{"formula": "α-cristobalite SiO2(101) surface with 4.9 single silanol groups per nm²", "case": "O atom (in C4H10AlO4; bonded to H and O; accepting an H bond from O, donating an H bond to O) of the adsorbed product of the step O-AlMe(OiPr)* + O3 → O-Al(OiPr)(CH2-OOOH)* (earlier: AlMe2(OiPr) monomer binds at O-H and loses Me as CH4), coverage 0.61 per nm²", "xc": "HSE06 ΔSCF on r2SCAN+rVV10 geometries", "remark": "not checked against measurements; the product may have lower forms; less sure, as electrons probably drifted into a level that the hole pulls down", "O 1s core-level shift (CLS) from O bonded to O in the free O3 molecule [eV]": -2.18}
{"formula": "amorphous oxide with a metal composition of In:Ga:Zn = 1:1:2", "case": "In atom (bonded to 6 O at 2.10 to 2.28 Å) (the higher in coupling of 2 such), defect-free, quenched sample 6", "xc": "HSE06 on r2SCAN geometries", "remark": "such values missed their lab check, which had only other elements; a learned potential made the glass", "nuclear quadrupole interaction constant C_Q(¹¹⁵In) [MHz]": 100}
{"formula": "corundum (Al2O3)", "case": "C incorporated on the Al sublattice (C(Al)), neutral, 1 unpaired electron, C relaxed off the site, averaged over directions", "xc": "PBEsol (partly with r2SCAN force constants) + T-matrix and Boltzmann transport", "remark": "the same calculation in r2SCAN missed its lab check; leaves out scattering by the defect's spin or reorientation", "lattice heat conductivity for 1 × 10¹⁷ defects per cubic centimetre at 300 K [W/(m K)]": 36.5, "lattice thermal conductivity at 300 K for a defect concentration of 1 × 10¹⁸ cm⁻³ [W/(m K)]": 36.4, "lattice thermal conductivity at 300 K for a defect concentration of 1 × 10¹⁹ cm⁻³ [W/(m K)]": 35.7, "300 K lattice thermal conductivity at a defect density of 1E20 cm-3 [W/(m K)]": 30.7, "κ_lat(300 K) at a defect concentration of 1×10²¹ cm⁻³ [W/(m K)]": 18.8}
{"formula": "hydrogen interstitial (H_i) in amorphous In-Zn oxide with In:Zn = 2:1", "case": "168-atom sample no. 7", "xc": "HSE06 + transition-state theory with r2SCAN prefactors", "remark": "a learned potential made the glass; the activation energy is too high, to judge by measurements", "lg(D / cm² s⁻¹) at 100 °C for q = +1": -18.1, "lg(D / cm² s⁻¹) at 200 °C for q = +1": -14.6, "lg(D / cm² s⁻¹) at 300 °C for q = +1": -12.4, "lg(D / cm² s⁻¹) at 400 °C for q = +1": -10.8}